Simulation summary

r2SCAN+rVV10 run on fluorinated (0001)-oriented alpha-phase Al2O3, fluorine areal density 15.3×10¹⁴ cm⁻², top Al atom (originally bonded to 3 O and 3 F) carrying 1 DME (DME = 1,2-dimethoxyethane), A = 1.37 nm² per surface cell (remark: a state may be metastable) finished: Bader charge of the Al atom = 2.63 e, total Bader charge on the ligands = 0.08 e, outward relaxation of the Al atom = 1.61 Å, shortest Al-surface bond distance, d_min = 1.70 Å, number of bonds still linking the Al atom to the surface = 3
r2SCAN+rVV10 run on α-AlF3(01-12), five-coordinated site, top Al atom (originally bonded to 5 F) carrying 1 CO, A = 1.92 nm² per surface cell finished: Bader charge of the Al atom = 2.65 e, total Bader charge on the ligands = 0.03 e, outward relaxation of the Al atom = 0.12 Å, shortest Al-surface bond distance, d_min = 1.78 Å, number of bonds still linking the Al atom to the surface = 5